DFT results

## Cs$_2$PbSnCl$_6$ (P4/m, no. 83), [110] axis strained uniaxially by -1%
HSE06@PBE results
calculated E$_g$^dir: 1.923 eV